Computed values

We ran r²SCAN+D3(BJ) on C₆I₂N₄Te₂ (space group No. 14) (at 6 GPa) and found that its near-Fermi-level density of states (DOS, window half-width ≈ 0.4 eV) is 0.177 states/eV per atom.
When CW₃ (space group No. 62) is calculated with PBEsol, the near-Fermi-level density of states (DOS, window half-width ≈ 0.4 eV) is 0.435 states/eV per atom.
We ran BEEF-vdW on AgCuIn₄Ni₆ (space group No. 139) (on the lattice of Ni6CuAgAl4) and found that its near-Fermi-level density of states (DOS, window half-width ≈ 0.4 eV) is 0.454 states/eV per atom.
We ran PBEsol on Ba₂CoO₆Os (space group No. 123) (P4/mmm order with 33% unlike pairs) and found that its near-Fermi-level density of states (DOS, window half-width ≈ 0.4 eV) is 0.605 states/eV per atom, its spin polarisation in the vicinity of the Fermi level is -35.04 %, its maximum site-projected spin moment is 2.258 Bohr magnetons and its total-energy difference E − E(ordered Fm3̄m) is 35.03 meV per atom.
When Nb2MoWSe8 (space group Pm) (+2% biaxial strain in the (001) plane, other dimensions held) is calculated with rSCAN (remark: doubtful: the cells may differ in a second way, such as a distortion that only some of them made, so their differences needn't come from the stated change), the near-Fermi-level density of states (DOS, window half-width ≈ 0.4 eV) is 0.404 states/eV per atom.
We ran PBEsol on TaSi5C6 (space group P-4m2) and found that its near-Fermi-level density of states (DOS, window half-width ≈ 0.4 eV) is 0.193 states/eV per atom, its polycrystalline shear modulus in the Voigt-Reuss-Hill approximation is 122.5 GPa, its Young's modulus (Voigt–Reuss–Hill average) is 309.1 GPa, its elastic stiffness c11 is 453.0 GPa, its elastic stiffness c12 is 40.91 GPa and its elastic stiffness c13 is 148.2 GPa.
We ran vdW-DF-cx on BC₂Sc₂W₂ (space group No. 1) and found that its near-Fermi-level density of states (DOS, window half-width ≈ 0.4 eV) is 0.433 states/eV per atom.
We ran HSE06 on In2AlSe4 (space group P-42c) and found that its near-Fermi-level density of states (DOS, window half-width ≈ 0.4 eV) is 0.288 states/eV per atom.
When MgO₈Pd₄ (space group No. 166) (+2.4% shear strain between [11-20] and [1-100]) is calculated with r2SCAN (remark: doubtful: the cells may differ in a second way, such as a distortion that only some of them made, so their differences needn't come from the stated change), the near-Fermi-level density of states (DOS, window half-width ≈ 0.4 eV) is 0.461 states/eV per atom.
We ran PBEsol on KV2S2O (space group P4/mmm) (+1.6% biaxial strain in the (001) plane, other dimensions held) and found that its near-Fermi-level density of states (DOS, window half-width ≈ 0.4 eV) is 0.370 states/eV per atom, its maximum site-projected spin moment is 1.384 Bohr magnetons, its E(ε) − E(0) is 7.618 meV per atom and its mean in-plane stress σ_∥ (positive = tensile) is 4.258 GPa.
When Co₃CuZr₈ (space group No. 21) (+0.5% biaxial strain in the (010) plane) is calculated with r2SCAN, the near-Fermi-level density of states (DOS, window half-width ≈ 0.4 eV) is 1.137 states/eV per atom, the E(ε) − E(0) is 0.219 meV per atom and the mean in-plane stress σ_∥ (positive = tensile) is 0.451 GPa.
We ran PBEsol on W3MoCu2Ga10 (space group P4/mmm) and found that its near-Fermi-level density of states (DOS, window half-width ≈ 0.4 eV) is 0.234 states/eV per atom.
We ran r2SCAN on AlCoGe (space group No. 74) and found that its near-Fermi-level density of states (DOS, window half-width ≈ 0.4 eV) is 0.602 states/eV per atom and its total-energy difference E − E(ordered P4/nmm) is -23.10 meV per atom.
We ran PBEsol on AuZnAs (space group P-43m) (remark: doubtful) and found that its near-Fermi-level density of states (DOS, window half-width ≈ 0.4 eV) is 0.445 states/eV per atom and its total-energy difference E − E(ordered F4̄3m) is 43.37 meV per atom.
We ran LDA on Al₃Pu (space group No. 221) (+4.5% biaxial strain in the (001) plane, other dimensions held) and found that its near-Fermi-level density of states (DOS, window half-width ≈ 0.4 eV) is 1.211 states/eV per atom, its E(ε) − E(0) is 45.54 meV per atom and its mean in-plane stress σ_∥ (positive = tensile) is 7.899 GPa.
When NbO (space group No. 119) is calculated with r2SCAN (remark: doubtful), the near-Fermi-level density of states (DOS, window half-width ≈ 0.4 eV) is 0.624 states/eV per atom.
When CdSc₆SiZn₄ (space group No. 65) is calculated with r²SCAN+SOC, the near-Fermi-level density of states (DOS, window half-width ≈ 0.4 eV) is 0.645 states/eV per atom.
We ran r2SCAN on Sn3PtNi12 (space group P4/mmm) and found that its near-Fermi-level density of states (DOS, window half-width ≈ 0.4 eV) is 0.884 states/eV per atom, its spin polarisation in the vicinity of the Fermi level is -39.27 % and its maximum site-projected spin moment is 0.729 Bohr magnetons.
We ran PBEsol on Mn2Rh5Cu (space group I4/mmm) (at 4 GPa) (remark: not the ground state) and found that its near-Fermi-level density of states (DOS, window half-width ≈ 0.4 eV) is 1.225 states/eV per atom and its maximum site-projected spin moment is 2.887 Bohr magnetons.
When HfSi₈Zr₃ (space group No. 8) (Cm order) is calculated with LDA, the near-Fermi-level density of states (DOS, window half-width ≈ 0.4 eV) is 0.276 states/eV per atom.
When As₄GaIn₅P₂ (space group No. 99) (at 3 GPa) is calculated with r2SCAN, the near-Fermi-level density of states (DOS, window half-width ≈ 0.4 eV) is 0.439 states/eV per atom.
We ran LDA on Nb₄O₇S (space group No. 146) and found that its near-Fermi-level density of states (DOS, window half-width ≈ 0.4 eV) is 0.616 states/eV per atom.
When Al₃Au₂GaMn₂Rh₄Ti₄ (space group No. 42) is calculated with HSEsol, the near-Fermi-level density of states (DOS, window half-width ≈ 0.4 eV) is 0.262 states/eV per atom.
We ran MS0 on AsIrLaPRu (space group No. 21) and found that its near-Fermi-level density of states (DOS, window half-width ≈ 0.4 eV) is 0.453 states/eV per atom.